Relaxed structures from a DFT study of Zn on Hf's site near the interface of amorphous HfO2 on amorphous InGaZn4O7

They can include metastable forms and reference structures, such as a clean host or a free molecule. Learned potentials proposed many of the starting structures, and made any amorphous part.

A periodic cell (Ga22Hf79In22O314Zn89, charge -2), relaxed in HSE06:
526
Lattice="11 11 0 -11 11 0 0 0 26.5684" pbc="T T T"
O -6.58 8.636 0.047
O 7.755 8.624 0.179
O 4.746 8.719 0.362
O 3.061 6.674 0.576
O 0.043 7.189 0.569
O 2.929 17.526 0.602
O -0.148 18.185 0.562
In 1.61 13.608 0.727
In 1.505 2.632 0.854
O -4.194 8.993 0.868
O -1.242 9.546 0.887
Zn 0.205 10.865 1.023
Zn -3.46 17.839 0.972
Zn -3.65 7.125 1.098
Zn -10.772 10.946 1.101
O -1.127 20.655 1.054
O -4.83 5.584 1.312
Zn -8.136 8.44 1.3
Zn 5.961 12.758 1.269
O -4.828 16.512 1.316
O 1.485 4.609 1.44
Zn 2.871 8.462 1.389
O -9.072 10.056 1.42
In 7.947 10.431 1.371
Zn -5.047 12.792 1.356
O 1.341 15.54 1.389
In -2.991 10.532 1.523
O -5.83 10.994 1.471
O 1.873 10.03 1.56
Zn 4.423 6.095 1.914
Zn 4.4 17.055 1.887
O -0.065 1.726 2.025
O 5.26 11.097 2.007
O -0.068 12.648 1.969
Zn -0.795 7.949 2.189
Zn 5.476 9.111 2.218
Zn -7.644 11.133 2.157
Zn 3.329 11.113 2.244
Zn -0.793 19.024 2.227
O 7.897 12.322 2.276
O -3.142 12.434 2.262
Zn -5.435 9.213 2.43
O 2.651 12.947 2.396
O -8.354 12.92 2.479
O 5.451 14.205 2.51
O -5.568 14.168 2.588
O -2.096 15.109 2.644
O -2.112 4.098 2.699
Zn -4.082 4.367 2.676
Ga -1.648 13.36 2.706
Zn -4.081 15.333 2.702
O -2.489 18.123 2.719
Ga -1.698 2.332 2.757
O -2.542 7.244 2.769
O -6.744 7.874 2.757
O 4.209 7.844 2.884
Zn 1.513 5.21 3.228
Zn 1.52 16.166 3.17
O 7.073 9.686 3.268
O 3.508 5.443 3.612
O -3.936 9.969 3.552
O 3.494 16.485 3.592
Zn 1.007 1.891 3.737
O 0.11 6.482 3.685
Zn 1.024 12.864 3.669
In -7.234 14.244 3.726
In 3.793 14.238 3.669
O 0.169 17.45 3.719
O -0.74 9.15 3.934
O -6.998 10.574 3.997
Zn 5.742 11.185 4.039
O -0.695 20.106 3.984
In -1.961 5.689 4.115
In -1.908 16.639 4.104
O 3.85 10.701 4.162
Zn 8.193 8.514 4.263
O 1.747 3.57 4.443
Zn -2.793 8.646 4.377
Zn -5.206 11.23 4.391
O 1.767 14.541 4.401
Ga 3.741 18.172 4.436
O -1.02 1.851 4.496
Ga 3.672 7.097 4.55
O -1.032 12.883 4.461
O -3.926 4.902 4.605
O 2.175 8.312 4.644
O -3.887 15.838 4.621
O 2.235 19.335 4.637
Zn -0.863 10.943 4.712
Zn 10.131 10.907 4.689
Ga 0.385 7.922 4.8
Ga 0.453 18.886 4.829
O 5.014 13.139 4.994
O -9.696 11.316 5.093
O 1.201 11.289 5.106
O -5.997 13.077 5.054
Ga -8.243 10.048 5.175
Ga 2.66 10.004 5.248
Zn -4.635 14.348 5.506
Zn 6.357 14.387 5.478
O -5.927 7.439 5.647
O -2.725 18.158 5.639
O -2.727 7.192 5.665
O 5.052 7.375 5.714
Zn 1.018 4.668 5.933
O -0.983 4.938 5.863
Zn 1.02 15.623 5.897
O -0.983 15.916 5.87
Zn -1.445 3.033 6.081
Zn -4.487 6.159 6.069
O -2.082 10.452 6.132
O 8.92 10.467 6.116
Zn -1.444 14.018 6.075
Zn -4.471 17.126 6.053
O 6.032 10.836 6.184
O 2.319 6.042 6.364
O -4.971 10.864 6.379
O 2.233 16.991 6.472
O 0.052 7.922 6.598
Zn 4.65 12.234 6.635
O 0.053 18.909 6.612
Ga 1.191 1.33 6.659
Zn 5.391 9.008 6.698
Ga 1.172 12.312 6.662
O 7.752 13.432 6.725
Zn -5.646 9.005 6.766
Zn -6.34 12.288 6.779
O -3.231 13.418 6.76
O 0.436 2.958 6.933
O 3.278 9.449 6.933
O -7.634 9.616 6.884
Ga 7.639 11.513 6.884
O 0.443 13.947 6.932
O -5.626 15.517 6.905
O 5.368 15.563 6.903
Ga -3.313 11.512 6.965
In -1.55 6.547 7.321
In -1.548 17.537 7.308
Zn -0.861 20.557 7.342
Zn -0.842 9.554 7.371
O 2.854 12.081 7.38
Zn 3.706 5.283 7.493
O -8.152 12.18 7.451
Zn 3.682 16.254 7.504
Zn 1.983 7.623 7.584
O 0.194 0.218 7.738
Zn 1.857 18.489 7.702
O 0.146 11.243 7.758
O -3.355 5.512 8.007
O -3.353 16.52 8.01
O 6.34 8.358 8.34
O -4.675 8.333 8.365
O 5.234 12.99 8.412
In 6.573 14.639 8.401
In -4.409 14.655 8.434
Ga -8.341 10.439 8.476
Ga 2.652 10.43 8.488
O -5.742 13.017 8.509
Zn 0.648 3.879 8.722
O -0.326 5.561 8.735
O 7.655 11.247 8.702
Zn 0.657 14.883 8.714
O -0.304 16.58 8.74
O -1.629 8.385 8.766
O -3.301 11.246 8.772
O -1.618 19.387 8.751
O 2.61 4.132 8.926
O 3.516 6.872 8.876
O 1.473 9.043 8.89
O 2.618 15.104 8.943
O 3.504 17.858 8.912
O 1.507 20.023 8.883
Zn -7.675 13.339 9.212
Zn 3.352 13.316 9.177
Zn 4.638 8.352 9.44
Ga 0.263 0.901 9.453
Zn -6.383 8.341 9.481
Ga 0.261 11.913 9.473
In -4.27 6.445 9.607
O -6.804 10.24 9.615
O 4.196 10.243 9.605
Zn -5.262 11.533 9.633
Zn 5.739 11.533 9.572
In -4.257 17.46 9.612
O -0.296 2.57 9.814
In -3.318 9.33 9.819
In 7.694 9.344 9.785
O 2.064 11.761 9.835
O -0.294 13.587 9.823
O -8.949 11.733 9.86
O -5.629 15.889 10.043
O 5.37 15.872 10.05
In -0.087 8.93 10.293
In -0.077 19.931 10.282
O -0.869 10.875 10.426
O 10.101 10.867 10.375
Zn 8.262 12.332 10.412
O -3.624 14.109 10.413
O 7.37 14.096 10.378
In 3.322 5.497 10.461
Ga -0.734 5.914 10.462
Zn -2.74 12.335 10.456
In 3.33 16.469 10.485
Ga -0.729 16.911 10.47
O 6.065 7.987 10.848
O -2.58 6.11 10.881
O -4.937 7.973 10.865
O -2.573 17.11 10.888
O -6.923 13.08 11.045
O 4.094 13.074 11.029
O 0.489 7.123 11.093
O -4.101 10.976 11.11
O 6.902 10.983 11.069
O 0.492 18.128 11.092
Zn -5.426 14.338 11.368
Zn 5.584 14.325 11.373
O -2.078 8.87 11.501
In -7.667 10.964 11.545
In 3.345 10.974 11.533
O -2.079 19.865 11.482
Zn -2.582 4.248 11.61
Zn -2.581 15.261 11.647
O -0.584 4.541 11.702
O -0.582 15.551 11.724
Zn -0.242 2.614 11.776
Zn -0.236 13.623 11.781
O -9.403 9.795 11.95
O 1.608 9.813 11.946
O 2.303 4.599 12.076
O 3.71 6.917 12.064
O 2.3 15.593 12.098
O 3.71 17.905 12.087
Zn 2.048 7.958 12.164
Zn 9.417 10.61 12.241
Zn 2.046 18.941 12.173
Zn -1.576 10.608 12.277
O -1.919 12.592 12.316
O 9.071 12.588 12.293
Zn -8.257 13.663 12.396
Zn 2.757 13.658 12.398
Zn -2.7 7.378 12.545
Ga -5.837 7.943 12.582
Ga 5.17 7.948 12.564
O -6.278 9.731 12.598
O 4.725 9.737 12.585
Zn -2.693 18.387 12.553
Zn 6.378 10.791 12.93
O 1.02 1.82 12.969
Zn -4.62 10.78 12.968
O 1.023 12.829 12.974
Zn 0.544 5.456 13.065
Zn 0.534 16.453 13.095
O -5.856 15.012 13.167
O 5.134 15.01 13.173
O -4.455 7.04 13.431
O 6.544 7.031 13.42
O -2.839 4.091 13.532
O -7.274 11.929 13.458
O 3.73 11.941 13.453
Zn 3.476 5.098 13.622
O -2.825 15.098 13.569
Zn -9.95 10.85 13.703
Zn 1.051 10.853 13.699
Zn 3.46 16.097 13.658
O 1.393 7.12 13.775
O -4.458 12.621 13.796
O 6.535 12.621 13.781
O 1.395 18.115 13.796
O -1.444 6.647 13.864
O -0.796 9.96 13.916
Ga -2.728 13.269 13.885
Ga 8.265 13.268 13.87
O -1.445 17.658 13.894
O -0.797 20.965 13.877
Zn -4.522 5.094 13.964
Zn -4.513 16.088 13.981
O -3.817 9.604 14.315
O 7.176 9.599 14.277
O 2.944 3.188 14.395
Zn -0.26 8.101 14.363
O 2.944 14.189 14.403
Zn -0.248 19.12 14.355
O -0.078 4.249 14.61
Zn -6.923 10.259 14.622
Zn 4.071 10.264 14.607
O -6.482 8.206 14.743
O 4.522 8.207 14.721
Hf -6.199 13.235 14.68
Hf 4.802 13.245 14.69
O -0.084 15.263 14.653
O -8.813 9.72 14.909
O 2.184 9.717 14.892
Hf 1.125 2.678 14.983
Hf 1.122 13.678 14.988
O -1.688 12.535 15.208
O 9.318 12.523 15.18
Hf -1.741 5.231 15.315
O 3.099 5.749 15.427
Hf 2.582 7.708 15.419
Hf -2.237 10.298 15.435
Hf 8.745 10.334 15.375
Hf -1.726 16.267 15.372
Hf 2.583 18.718 15.446
Hf -4.479 7.854 15.549
Hf 6.497 7.855 15.536
O 3.092 16.756 15.475
O -3.746 5.886 15.6
O -10.011 11.845 15.601
O 0.974 11.843 15.601
O -3.739 16.905 15.617
O -6.229 11.696 16.024
O 4.762 11.693 16.02
O -5.912 14.773 16.025
O -2.52 8.332 16.133
O 5.077 14.767 16.059
O -2.528 19.358 16.113
O -2.827 3.733 16.203
O 0.655 7.922 16.164
O -2.817 14.77 16.236
O 0.647 18.951 16.181
O 7.523 11.476 16.521
O -3.453 11.457 16.575
O -0.742 21.005 16.618
O -0.733 9.96 16.697
O 1.811 3.301 16.803
O 1.817 14.307 16.801
Hf -9.686 10.278 16.887
Hf 1.318 10.257 16.881
O -5.593 6.594 17.027
O 5.369 6.587 17.011
O -5.12 9.117 17.028
O 5.878 9.113 17.02
Hf 3.355 4.628 17.116
O -1.214 5.998 17.065
O -1.179 17.051 17.147
O -8.094 8.77 17.209
O 2.92 8.783 17.166
Hf -2.271 13.079 17.235
Hf 8.718 13.063 17.24
Hf 3.37 15.632 17.163
Hf -4.395 4.732 17.375
Hf -4.428 15.71 17.371
Hf -0.85 7.967 17.526
Hf -0.915 19.066 17.473
Hf -5.159 11.081 17.684
Hf 5.846 11.086 17.665
O -0.763 3.503 18.053
O -9.066 11.703 18.101
O 1.925 11.693 18.085
O -0.769 14.513 18.062
Hf -6.511 7.93 18.212
Hf 4.461 7.94 18.193
O -0.846 1.029 18.304
O 2.945 6.232 18.28
O -0.857 12.026 18.291
O -3.771 13.859 18.331
O 7.252 13.9 18.332
O 3.005 17.243 18.358
Hf 0.886 2.306 18.531
Hf 0.891 13.304 18.506
O -6.151 15.253 18.48
O 4.9 15.306 18.508
O -3.3 5.83 18.732
O 0.444 9.291 18.682
O -3.34 16.784 18.716
O 0.318 20.404 18.673
O -2.215 8.669 18.942
O -2.267 19.712 18.908
O -6.287 9.894 18.977
O 4.706 9.917 18.96
O -3.531 11.289 19.036
O 7.524 11.342 18.971
O 2.282 3.817 19.201
Hf -1.427 5.111 19.175
O 0.165 6.686 19.182
O -5.941 12.496 19.212
O 5.114 12.52 19.197
O 2.324 14.829 19.173
Hf -1.477 16.107 19.192
O 0.344 17.876 19.377
Hf -1.668 10.621 19.595
Hf 9.361 10.623 19.604
O 5.643 7.447 19.811
O -5.367 7.447 19.869
Hf 1.816 5.702 20.058
Hf -6.858 14.238 20.088
Hf 4.193 14.279 20.105
Hf 1.849 16.67 20.131
Hf -3.325 7.703 20.318
Hf 7.656 7.735 20.3
Hf -3.819 13 20.325
Hf 7.215 13.013 20.309
O -2.341 3.638 20.379
O -2.373 14.669 20.399
Hf 1.041 19.738 20.404
O 0.609 2.003 20.54
O 2.758 7.619 20.515
Hf 1.141 8.915 20.476
Hf 4.374 11.037 20.548
O 0.581 13.03 20.489
O -8.613 10.262 20.636
O 2.407 10.432 20.62
Hf -6.663 10.982 20.57
O 2.742 18.538 20.688
O -0.054 4.685 20.769
O -2.022 12.178 20.827
O -0.092 15.678 20.758
O -1.976 17.463 20.834
O 8.973 12.133 20.864
O -2.023 6.404 20.954
O 3.541 5.026 21.127
O -0.148 10.414 21.051
O 3.338 12.745 21.138
O 5.911 14.433 21.112
O -5.128 14.453 21.061
O -0.146 21.325 21.097
O -7.715 12.662 21.174
O 8.338 9.51 21.311
O -2.64 9.554 21.297
O 3.472 15.871 21.303
O -4.86 11.546 21.425
O 6.204 11.502 21.384
Hf -1.013 2.754 21.606
Hf 4.676 7.431 21.646
Hf -1.003 13.782 21.589
Hf -6.304 7.432 21.73
O 4.733 9.482 21.832
O -6.258 9.475 21.902
Hf -9.464 11.689 21.853
Hf 1.577 11.859 21.878
O 6.694 7.939 22.141
O -0.037 8.004 22.068
O -0.091 18.964 22.102
O -4.259 8.018 22.175
O 1.433 6.024 22.299
Hf -0.739 5.912 22.449
O 1.367 16.89 22.355
Hf -0.838 16.913 22.454
O -5.218 5.928 22.645
O -3.198 13.521 22.634
O 5.521 5.882 22.716
Hf 6.566 10.043 22.732
Hf -4.359 10.075 22.713
O 7.873 13.585 22.683
O 1.471 14.063 22.805
Hf -1.052 9.923 22.895
Hf -4.442 15.11 22.903
Hf -1.107 20.834 22.937
O -0.16 1.222 22.968
O 1.512 9.766 22.967
O -0.2 12.124 23.016
Hf 6.495 15.091 22.983
O 1.857 3.411 23.093
Hf 3.1 4.837 23.147
O -9.553 9.738 23.091
O -2.887 16.572 23.134
O -0.647 3.971 23.215
Hf 2.74 15.458 23.216
O 3.528 7.444 23.294
O -0.857 14.995 23.273
O -7.442 7.445 23.392
O -2.677 5.511 23.475
Hf 1.532 7.756 23.516
Hf 1.477 18.664 23.529
O -2.691 10.933 23.575
O 8.276 10.895 23.58
O -6.342 14.489 23.61
O 4.555 14.522 23.587
O 2.617 11.913 23.657
O -2.118 8.316 23.825
O -8.682 12.008 23.777
O -2.312 19.322 23.892
O 5.748 11.731 24.036
Hf -3.839 7.109 24.108
Hf 7.057 7.056 24.102
O -5.269 11.603 24.203
O 5.779 8.778 24.398
Hf 0.595 2.554 24.49
O 0.016 6.761 24.542
O -4.874 8.931 24.484
Hf 0.308 13.559 24.544
O -0.118 17.73 24.47
Hf 7.755 12.536 24.633
Hf -3.284 12.581 24.633
O 2.569 5.871 24.833
O -0.16 9.694 24.796
Hf 4.162 12.824 24.816
Hf -6.966 12.909 24.798
O 2.387 16.754 24.787
Zn -1.845 4.172 24.889
O -3.807 14.67 24.892
O -0.336 20.664 24.863
Hf 1.902 10.55 24.951
O 7.123 14.586 24.955
O -1.475 2.184 25.127
Hf -9.221 10.449 25.052
Zn -1.972 15.541 25.098
O -5.384 6.161 25.247
O -1.538 13.118 25.234
O 5.583 6.166 25.312
O 2.297 8.583 25.284
O 2.324 14.027 25.31
O 2.086 19.42 25.332
Hf -7.089 7.177 25.417
Hf 4.103 7.491 25.426
O 2.46 2.942 25.626
Hf -1.121 8.138 25.683
O -7.344 11.031 25.692
O -2.621 17.361 25.714
O 0.078 4.17 25.766
O 3.646 11.125 25.846
O -0.083 15.198 25.775
Hf -1.42 19.198 25.815
O -2.765 7.007 25.927
Zn 5.529 10.243 25.862
O 0.826 0.969 26.043
Hf -5.439 10.226 26.004
O 0.857 11.987 26.008
Zn -5.131 15.411 26.211
O -3.74 11.435 26.298
O 7.062 11.486 26.325
O -5.838 13.588 26.303
Zn 5.877 15.438 26.26
Hf 1.205 5.746 26.359
O 4.991 13.709 26.385
Hf 1.019 16.768 26.357
